Simulation summary

Ca$_2$F$_6$Sr (P$\bar{3}$1m), under biaxial strain of -0.8% in the (0001) plane by HSE06 → theoretical min. direct gap 8.893 eV, strain energy 0.486 meV/atom, avg. in-plane stress (+ = tension) -0.571 GPa